Computed values

PBEsol ΔSCF on r2SCAN+rVV10 geometries run on amorphous SiO2 with 4.1 Si-CH3 per nm², C atom (in C4H10Al; bonded to 2 H, C and Al; one of 2 alike) of reacted AlEt3 (split into C4H10Al (on O) and C2H5 (on Si)), coverage 0.69 per nm² (remark: its lab check passed, but had no case like this; one small patch, and a learned potential made the glass; other products may be lower) finished: C 1s XPS peak position on a binding-energy scale zeroed at the adsorbate-free surface's vacuum level and calibrated with one measured line = 289.19 eV